crystal, system, functional, remark, upward displacement of the Al atom at 4.53 fs [Å], upward displacement of the Al atom at 9.34 fs [Å], upward displacement of the Al atom at 13.73 fs [Å], upward displacement of the Al atom at 19.75 fs [Å], upward displacement of the Al atom at 26.98 fs [Å], upward displacement of the Al atom at 33.96 fs [Å]
reconstructed OH-terminated a-Al2O3 surface, "recoil ejection of Al from the surface, Al atom 3.04 Å below the topmost atom, with 4 Al-O bonds to the surface, 20.33 eV recoil along the outward surface normal, 1.11 nm² cell, 0 K, single trajectory", r2SCAN molecular dynamics, a learned potential made the glass, 0.54, 1.07, 1.52, 2.05, 2.58, 3.03